First-principles data

ordered WS0.75Se1.25 (P3m1, trigonal) was studied in PBE+D3(BJ), where its formation energy equals -0.70 eV per atom. Co2Ni2Nb2O9 (P-3c1, trigonal) was studied in PBE+U, where its formation energy equals -2.10 eV per atom. GaBNAs (P-6m2, hexagonal) was studied in PBE+D3(BJ), where its formation energy equals 0.20 eV per atom. Within r²SCAN, CaMnC2O6 (R-3) is found to have a formation energy of -2.12 eV per atom. LaRuFe2O6 (R3, rhombohedral) was studied in r²SCAN (remark: doubtful: it includes the strain energy of another functional's geometry), where its formation energy equals -1.93 eV per atom. Within r²SCAN+D3(BJ), Al3Sb2As (P3m1, trigonal) is found to have a formation energy of -0.32 eV per atom. TlGaTeSe (P4/mbm, tetragonal) was studied in MACE-MPA-0 (machine-learned potential), where its formation energy equals -0.49 eV per atom. Within SevenNet-l3i5 (machine-learned potential), MnPtTe2 (P-3m1, trigonal) is found to have a formation energy of -0.19 eV per atom.